We ran GGA-PBEsol on Mg1 Pd5 (space group No. 189) and found that its elastic constant C33 is 259.1 GPa, its elastic constant C44 is 47.39 GPa, its Poisson's ratio (Hill average) is 0.354, its longitudinal speed of sound in a polycrystal is 4.783 km/s, its transverse speed of sound in a polycrystal is 2.271 km/s and its elastic Debye temperature is 309.6 K.

We ran BEEF-vdW on Li2GeBr4 (space group I4/mmm) and found that its volume is 31.2 Å³ per atom.

When Mn2Co3Al (space group Cmmm) (-0.5% uniaxial strain along [001]) is calculated with GGA-PBEsol, the density of states within about 0.2 eV of the Fermi level is 0.441 states/eV per atom, the spin polarisation near the Fermi level is 89.18 %, the largest spin moment on one atom is 2.645 μB, the energy relative to the unstrained cell is 0.189 meV/atom and the uniaxial stress, positive in tension is -0.946 GPa.

We ran GGA-PBEsol on Ag2 La1 Sn2 (space group No. 139) and found that its formation energy is -0.48 eV per atom.

When Ta5 Zr2 (space group No. 139) is calculated with GGA-PBEsol, the density of states within about 0.2 eV of the Fermi level is 1.371 states/eV per atom.

When SrAg6Sn2 (space group P4/mmm) is calculated with SCAN+rVV10, the formation energy is -0.20 eV per atom.

When Co1 La1 Si2 (space group No. 63) is calculated with HSE, the calculated band gap is 0.00 eV.

When Ag2TcF6 (space group P-3m1) (on the lattice of Na2TcF6) is calculated with GGA-PBEsol (remark: doubtful: the average over energy may be far from the value at the Fermi level itself, and can even change the other way), the density of states within about 0.2 eV of the Fermi level is 1.589 states/eV per atom.